W (space group Im-3m, no. 229), constant hydrostatic P = 4 GPa, tension ∥ [111], other σ_ij relaxed, σ and ε referenced to the state under P alone by r2SCAN meta-GGA → effective elastic modulus of the slowest sound wave at tensile strain ε = 22.5% 39.2 GPa
beta-Ga2O3 (space group C2/m, no. 12), H_i–H_i, lowest-energy structure taken separately for each charge by HSE06 hybrid DFT (remark: not checked against measurements) → formation energy change ΔE_form of the defect in charge state 0 for a -1.5% hydrostatic change in cell volume 118 meV, formation energy change ΔE_form of the defect in charge state 0 for a +1.5% hydrostatic change in cell volume -112 meV, change in defect formation energy at -2% biaxial strain in the (001) plane for charge state 0 280 meV, change in defect formation energy at +2% biaxial strain in the (001) plane for charge state 0 -235 meV, formation energy change ΔE_form of the defect in charge state 0 (uniaxial stress ∥ [100], -1% strain) 58 meV, formation energy change ΔE_form of the defect in charge state 0 (uniaxial stress ∥ [100], +1% strain) -54 meV